Calculated properties

r²SCAN gives SrAuGa₆ (P4/mmm) an incompressibility of 67 GPa.